Within PET-OMAD-S (machine-learned potential), Ag_Li in LiBC (space group P63/mmc) (1 in 18) is found to have a substitution energy of 2.9 eV.
S_N in B1 HfN (1 in 16) was studied in r²SCAN (remark: doubtful: it includes the strain energy of another functional's geometry), where its substitution energy equals 3.2 eV.
Within GGA-PBE, Al substituting for Zn (site 2 of 6) in Zn6S5Te (space group P3m1) (1 in 18) is found to have a substitution energy of 0.9 eV.
Within LDA, Pb_Al (site 3 of 3) in ordered Ga0.25Al0.75As (space group R3m) (1 in 12) is found to have a substitution energy of 2.1 eV.
Within GGA-PBEsol, Sn_C in C (space group Ia-3) (1 in 32) is found to have a substitution energy of 10.1 eV.
Br_Se (site 4 of 7) in ordered HfSe1.75Te0.25 (space group Pm) (1 in 14) was studied in MACE-MPA-0+D3(BJ) (machine-learned potential), where its substitution energy equals -0.3 eV.
Within PET-OMat-S (machine-learned potential), As_Al in B2 RuAl (1 in 16) is found to have a substitution energy of 0.3 eV.
Within PET-MAD-S 1.6 (machine-learned potential), Cd_Sn in hexagonal Ni3Sn (1 in 6) is found to have a substitution energy of 1.1 eV.
P_S in TiS2 (space group P-3m1) (1 in 18) was studied in PET-OMat-S (machine-learned potential) (remark: doubtful: it includes the strain energy of another functional's geometry), where its substitution energy equals 2.0 eV.
Vanadium at the Ta position in TaWS4 (space group P-6m2) (1 in 4) was studied in PBE+D3(BJ), where its substitution energy equals 0.5 eV.
Within LDA, Pb_In in InScGaAlO6 (space group R3) (1 in 4) (remark: doubtful: it includes the strain energy of another functional's geometry) is found to have a substitution energy of 2.5 eV.
Within MACE-MPA-0 (machine-learned potential), Zn_Ga in ordered Ga0.5Al0.5N (space group R3m) (1 in 7) is found to have a substitution energy of 1.6 eV.